## Pb2OS (space group No. 129)
r²SCAN+rVV10 results
density: 7.92 g/cm^3
energy relative to competing phases: 58 meV atom⁻¹
crystal binding energy relative to isolated atoms: 3.95 eV atom⁻¹

## Na2NiO2 (space group No. 36)
DFT (r2SCAN) results
magnetization M: 0.00 μB/atom